Computed values

When IrPd7Ge2Si6 (Pm) is calculated with PET-OMat-S (machine-learned potential), the atomic volume is 15.4 Å³ per atom.
When SnWO5 (Amm2) is calculated with GGA-PBEsol, the mass density is 6.462 g cm⁻³, the average distance from each atom to its closest neighbor is 1.902 Å, the lattice parameter a is 3.818 Å, the unit cell dimension b is 3.806 Å, the cell length c is 13.53 Å and the Sn-site bond length averaged over the 6 nearest neighbours is 2.108 Å.
We ran GGA-PBEsol on cubic CdS (F-43m) (remark: doubtful) and found that its static εr is 9.9. In the lab, CdS (P63mc) shows a static permittivity of 9.5 (298 K).
When LiCdNi2F7 (Imma) is calculated with PBE+U, the net spin moment is 0.00 μB/atom.